Calculations on GaN (P63mc) with Be on 6.25% of the Ga sites (2.7×10²¹ cm⁻³) (periodic array of neutral dopants, at the undoped r2SCAN lattice, no spin-orbit coupling) with HSE06 on r²SCAN geometries (remark: not checked against measurements) yield a number of free holes per dopant of 1 and a computed band gap of the undoped host of 3.199 eV.
Calculations on the F-43m SiGe host with gallium incorporated at 3.12% of the germanium lattice positions (7.3×10²⁰ cm⁻³) (ordered alloy supercell, periodic charge-neutral doping, pristine r2SCAN lattice constants, SOC not included) with HSE06 on r²SCAN geometries (remark: not checked against measurements) yield a number of free holes per dopant of 1 and a computed band gap of the undoped host of 1.091 eV.
With LAK on r²SCAN geometries, we obtain for the F-43m SiGe host with indium incorporated at 3.12% of the germanium lattice positions (7.3×10²⁰ cm⁻³) (ordered alloy supercell, periodic charge-neutral doping, pristine r2SCAN lattice constants, SOC not included) (remark: not checked against measurements) a number of free holes per dopant of 1.
Calculations on the F-43m InAs host with carbon incorporated at 1.56% of the arsenic lattice positions (2.8×10²⁰ cm⁻³) (neutral dopants in a periodic supercell, lattice constants fixed at the undoped r2SCAN+rVV10 values, without SOC) with TASK on r²SCAN geometries (remark: not checked against measurements) yield a number of free holes per dopant of 1.
With LAK on r²SCAN geometries, we obtain for Si3Ge:Al (P-4m2, 12.5% of Ge sites, [Al] = 1.5×10²¹ cm⁻³) (ordered alloy supercell, periodic charge-neutral doping, pristine r2SCAN lattice constants, SOC not included) (remark: not checked against measurements) a number of free holes per dopant of 1.